First-principles data

hybrid DFT (HSE06) gives a nearest-neighbor Mg_B–B_N pair in hexagonal boron nitride (at the measured lattice, charge +2, spin 1/2, about Cs symmetry, nucleus: B with 3 N at 1.53 to 1.62 Å, part of the defect and with the most spin) (remark: the sign means little, as η is near 1) a quadrupole coupling eQVzz/h of ¹¹B of -0.78 MHz and a field-gradient asymmetry η of 0.99.